Computed values

MgNiO2 (space group R-3m, no. 166), ε_biax = +1.2% in the (0001) plane
functional: PW91
remark: doubtful
hole mass (harmonic mean over directions): 4.211 m_e

Tl3AsS3 (space group R3m)
functional: PBEsol
hole mass (harmonic mean over directions): 0.367 m_e

ZnTlGaO4 (space group R3m, no. 160), +2% [11-20] uniaxial strain
functional: PBE
remark: doubtful
hole mass (harmonic mean over directions): 1.982 m_e

rhombohedral KNbO3 (space group R3m), +2% biaxial strain in the (0001) plane, other dimensions held
functional: LDA
remark: doubtful
hole mass (harmonic mean over directions): 1.610 m_e

Rb2FBr (space group P4/mbm, no. 127), -0.5% [100] uniaxial strain
functional: PBE
remark: doubtful
hole mass (harmonic mean over directions): 1.120 m_e

LiAlSi2N4 (space group I-4, no. 82)
functional: PBE
remark: doubtful
hole mass (harmonic mean over directions): 2.391 m_e

SnZnSeTe (space group P3m1, no. 156)
functional: PBEsol+U+SOC
remark: doubtful
hole mass (harmonic mean over directions): 0.455 m_e

Li9P2N (space group R-3m, no. 166), ε_biax = -3% in the (10-10) plane
functional: PBEsol
hole mass (harmonic mean over directions): 0.975 m_e
energy relative to the unstrained cell: 9.189 meV/atom
mean in-plane stress, positive in tension: -3.224 GPa

ordered NaPbCl1.5I1.5 (space group P-4m2, no. 115)
functional: PBEsol+D3(BJ)
hole mass (harmonic mean over directions): 0.637 m_e

ScGa2AlS6 (space group R3)
functional: LDA
hole mass (harmonic mean over directions): 0.963 m_e

α-cristobalite-like CO2 (space group P41212), -3.6% biaxial strain in the (001) plane
functional: LDA
hole mass (harmonic mean over directions): 1.403 m_e

KCdF3 (space group Pm-3m, no. 221), using the KZnF3 cell parameters
functional: PBEsol+D3(BJ)
remark: doubtful
hole mass (harmonic mean over directions): 0.787 m_e

ZrPtS4 (space group P2/m)
functional: r²SCAN+D3(BJ)
hole mass (harmonic mean over directions): 0.639 m_e

Si2N2O (space group Cmc21), +1% biaxial strain in the (001) plane, other dimensions held
functional: PBE
hole mass (harmonic mean over directions): 2.081 m_e
energy relative to the unstrained cell: 2.688 meV/atom
mean in-plane stress, positive in tension: 3.654 GPa

AlB3N4 (space group Pmm2, no. 25), under 2 GPa pressure
functional: GFN1-xTB (tight binding)
remark: doubtful
hole mass (harmonic mean over directions): 1.340 m_e

ordered Mg0.75Zn0.25S (space group C2/m, no. 12), ε_biax = +1.2% in the (010) plane
functional: LDA
hole mass (harmonic mean over directions): 0.681 m_e

ordered Ga0.5Al0.5P (space group Cm, no. 8)
functional: mBJ
hole mass (harmonic mean over directions): 0.424 m_e

Zn3S2Se (space group R3)
functional: PBE+D3
hole mass (harmonic mean over directions): 0.372 m_e

ordered Mg0.25Zn0.75O (space group Amm2, no. 38), uniaxial ε_[100] = +2%, ε⊥ = 0
functional: PBE
hole mass (harmonic mean over directions): 0.667 m_e

InAl2N3 (space group Cc, no. 9), ε_biax = -0.75% in the (001) plane
functional: PBE
hole mass (harmonic mean over directions): 0.742 m_e

CdSnF6 (space group R-3, no. 148)
functional: revPBE
remark: doubtful
hole mass (harmonic mean over directions): 3.228 m_e

Cs3ZnCl5 (space group I4/mcm, no. 140)
functional: PBE
remark: doubtful
hole mass (harmonic mean over directions): 2.277 m_e

TlCdI3 (space group Cmcm, no. 63)
functional: LDA
hole mass (harmonic mean over directions): 0.652 m_e

MgZn2O3 (space group Cmc21, no. 36), ε_biax = +1% in the (010) plane
functional: PBE
remark: doubtful
hole mass (harmonic mean over directions): 0.798 m_e